1. osarsite (OsAsS) (P2₁/c, No. 14): r²SCAN optical dielectric constant 15.81, min. optical phonon freq. (Γ point) 135 cm^-1, ω_max(Γ) with LO–TO splitting 472 cm^-1, dielectric factor 1/ε∞ − 1/ε0 in the Fröhlich coupling 0.0182
2. LiZr3PO5 (P3m1): HSE06 magnetic moment 0.0 μB per atom
3. CuLuSeS (P3m1, No. 156): r2SCAN, averaged at 300 K average hole effective mass 0.50 m0
4. CrLiNaO₄ (Imma, No. 74): r²SCAN formation enthalpy -2.1 eV/atom
5. ZnCuLa (P-6m2, No. 187): r²SCAN magnetic moment 0.0 μB per atom
6. Ca3MgPd2Cd4 (P4/mbm): r²SCAN volume per atom 23 Å³/atom
7. rock-salt scandium monoxide: r2SCAN+rVV10 magnetic moment 0.0 μB per atom
8. Sr3Nb6Si4O26 (Pmn21): r²SCAN ρ_calc 4.23 g/cm3, energy above the convex hull of competing phases 17 meV atom⁻¹, cohesive energy E_c 6.58 eV/atom
9. Heusler InAu₂La (Fm-3m, No. 225): r²SCAN calculated energy band gap 0.0 eV
10. Pd₃Rb₂S₄ (Fmmm, No. 69): r2SCAN+rVV10 with independent particles and HSE06's gap, at 589 nm refractive-index anisotropy Δn at 589 nm (when below the direct energy gap) 0.275, refractive index at 589 nm (for photon energies below the direct gap) 2.89
11. PbAuNa₂ (F-43m, No. 216): r²SCAN formation enthalpy -0.3 eV/atom
12. NbDyPb₂O₆ (R3, No. 146): r²SCAN ρ_calc 8.64 g/cm3, energy above the convex hull of competing phases 64 meV atom⁻¹
13. LiCs₂AsO₄ (Cmc2₁, No. 36): r2SCAN+rVV10 maximum Brillouin figure of merit n⁷p²/(ρv) 106 10⁻⁹ m² s/kg, dn_avg/dP 12.43 10⁻³ per GPa, maximum stress-optic constant C 3.91 per TPa, maximum acousto-optical figure of merit n⁶p²/(ρv³) for longitudinal sound waves 7.20 10⁻¹⁵ s³/kg
14. Mg₂SrSe₃ (Cmc2₁, No. 36): r²SCAN formation enthalpy -1.7 eV/atom
15. CuNaS (P6₃/mmc, No. 194), gap: HSE06, wavelength: 589, thickness: 500: r2SCAN with spin-orbit coupling, by independent particles and with the shift to HSE06's gap, where absorption reaches 1 per μm threshold energy hν for an absorption coefficient of 1 per μm including the spin-orbit interaction 1.50 eV
16. lithium hydride (LiH) (P6₃/mmc, No. 194): HSE06 calculated E_g^dir 4.03 eV